Calculated properties

Formula	Symmetry	Functional	Result
Cd₃Zn₂Se₃TeS	Cm	HSE06	density ρ 5.351 g cm⁻³; mean distance to the closest neighbouring atom 2.527 Å; lattice constant a 22.27 Å; b-axis length 4.215 Å; length of lattice vector c 5.931 Å; interaxial angle β in the conventional cell 105.4 °
Mo₂AsP₂	Cm	r²SCAN	density ρ 6.693 g cm⁻³; mean distance to the closest neighbouring atom 2.360 Å; lattice constant a 17.72 Å; b-axis length 3.354 Å; length of lattice vector c 5.813 Å; interaxial angle β in the conventional cell 109.1 °
In₈SiGe₃O₄	C2	r²SCAN	density ρ 5.890 g cm⁻³; mean distance to the closest neighbouring atom 2.343 Å; lattice constant a 7.747 Å; b-axis length 11.55 Å; length of lattice vector c 7.744 Å; interaxial angle β in the conventional cell 90.02 °
MgScTi₄Ni₆	I4/mmm	r²SCAN	density ρ 6.055 g cm⁻³; mean distance to the closest neighbouring atom 2.549 Å; lattice constant a 4.273 Å; length of lattice vector c 18.41 Å; average distance from Sc to its 14 nearest neighbors 2.920 Å; average distance from Mg to its 14 nearest neighbors 2.906 Å
Ta₃NbPt₄Si₄	Pm	r²SCAN	density ρ 13.98 g cm⁻³; mean distance to the closest neighbouring atom 2.475 Å; lattice constant a 6.446 Å; b-axis length 3.809 Å; length of lattice vector c 7.395 Å; interaxial angle β in the conventional cell 90.01 °
CsTlK₂S₂	Pmn2₁	r²SCAN	density ρ 4.061 g cm⁻³; mean distance to the closest neighbouring atom 3.045 Å; lattice constant a 5.166 Å; b-axis length 7.609 Å; length of lattice vector c 9.979 Å; average distance from Cs to its 13 nearest neighbors 3.759 Å
AgNbS₃	Cmcm	r²SCAN	density ρ 5.294 g cm⁻³; mean distance to the closest neighbouring atom 2.491 Å; lattice constant a 3.390 Å; b-axis length 14.11 Å; length of lattice vector c 7.789 Å; average distance from S to its 3 nearest neighbors 2.539 Å
Pb₆Sn₂TeS₃Se₄	Cm	r²SCAN	density ρ 7.256 g cm⁻³; mean distance to the closest neighbouring atom 2.902 Å; lattice constant a 28.25 Å; b-axis length 4.313 Å; length of lattice vector c 7.617 Å; interaxial angle β in the conventional cell 94.92 °
Ga2S5	C2/m	r²SCAN+D3(BJ)	density ρ 3.360 g cm⁻³; mean distance to the closest neighbouring atom 2.269 Å; lattice constant a 11.91 Å; b-axis length 3.551 Å; length of lattice vector c 8.608 Å; interaxial angle β in the conventional cell 125.5 °
Se₃S	P1	rev-vdW-DF2	density ρ 4.079 g cm⁻³; mean distance to the closest neighbouring atom 2.223 Å; average distance from Se to its 2 nearest neighbors 2.361 Å; average distance from S to its 2 nearest neighbors 2.266 Å
La4PtCu3	Pmm2	r²SCAN	density ρ 7.742 g cm⁻³; mean distance to the closest neighbouring atom 2.897 Å; lattice constant a 3.989 Å; b-axis length 4.594 Å; length of lattice vector c 11.02 Å; average distance from La to its 7 nearest neighbors 3.114 Å
V₃Cr₂W₃	Fmmm	r²SCAN	density ρ 12.12 g cm⁻³; mean distance to the closest neighbouring atom 2.603 Å; lattice constant a 6.070 Å; b-axis length 8.459 Å; length of lattice vector c 8.630 Å; average distance from W to its 8 nearest neighbors 2.620 Å
Al₁₁InSb₁₂	Cm	PBEsol	density ρ 5.648 g cm⁻³; mean distance to the closest neighbouring atom 2.845 Å; lattice constant a 33.32 Å; b-axis length 5.696 Å; length of lattice vector c 5.861 Å; interaxial angle β in the conventional cell 98.14 °
NaBeZn₃P₃	Cm	PBEsol	density ρ 3.866 g cm⁻³; mean distance to the closest neighbouring atom 2.366 Å; average distance from Be to its 3 nearest neighbors 2.340 Å; average distance from Zn to its 3 nearest neighbors 2.357 Å
HfMo2S6	P-31m	r²SCAN+D3(BJ)	density ρ 5.512 g cm⁻³; mean distance to the closest neighbouring atom 2.442 Å; lattice constant a 5.784 Å; length of lattice vector c 5.852 Å; average distance from Mo to its 6 nearest neighbors 2.437 Å
Cu₄SiGeS₆	P1	HSE06	density ρ 4.180 g cm⁻³; mean distance to the closest neighbouring atom 2.198 Å; lattice constant a 6.392 Å; b-axis length 6.359 Å; length of lattice vector c 6.465 Å; average distance from Si to its 4 nearest neighbors 2.153 Å